First-principles data

Within PBEsol ΔSCF on r2SCAN geometries, Re on Mo's site next to Se on S's site in 2H-MoS2 (space group P63/mmc) (2H polytype, at the measured lattice, charge -1, atom: Re with 5 S at 2.34 to 2.42 Å, 1 Se at 2.54 Å and 2 Mo at 2.95 to 2.99 Å, part of the defect) (remark: such values missed their lab check, which had only other elements; the frozen core may make Re's shifts too large) is found to have a ΔE$_{B}$(Re 4f) relative to Re_Mo (q = +1) of -1.62 eV.